| formula | system | theory | remark | adsorption energy (negative if bound) [eV] | change in adsorption energy from the clean surface (positive if weaker) [eV] |
|---|---|---|---|---|---|
| HF on O/Mo(110) at an O precoverage of 10.7 atoms/nm² | simulation cell of 1.12 nm² in the surface plane | RPBE//rev-vdW-DF2 | the same calculation in rev-vdW-DF2 missed its lab check on clean surfaces; the layer has a lower arrangement that the search missed | -0.04 | 0.01 |